strontium thioaluminate (P4/nbm) | an estimate of Eu²⁺'s light (r2SCAN+U ΔSCF and a learned potential's force constants) | predicted Stokes shift ΔS for Eu²⁺ 0.12 eV | predicted full width at half maximum of Eu²⁺ emission at 300 K 139 meV